Simulation summary

Formula, Method, Remark, Enthalpy of reaction at 298 K [kJ mol⁻¹]
the gas-phase oxidative addition Mo(CO)5 + SiH2Cl2 → Mo(SiH2Cl)Cl(CO)5, PBE0-D3(BJ)//ωB97X-D3(BJ), the same calculation in ωB97M-V missed its lab check on transition metals' reaction enthalpies, -2.0